First-principles data

DFT (r2SCAN) predicts that Ba7Sc6Al2O19 (P63/mmc, no. 194) has a d_NN(Al–O) of 1.73 angstrom, a d_NN(Sc–O) of 2.06 angstrom and a d_NN(Ba–O) of 2.66 angstrom.
r²SCAN+U gives CuCoMnO4 (C2221, no. 20) a V_zz at the Cu nucleus of -20.4 ×10²¹ V/m², a η_Q(Cu) of 0.18, a magnitude of C_Q(Cu) of 109 MHz, a highest ν_NQR(Cu) of 54.7 MHz, a V_zz at the Mn nucleus of 1.92 ×10²¹ V/m² and a η_Q(Mn) of 0.97.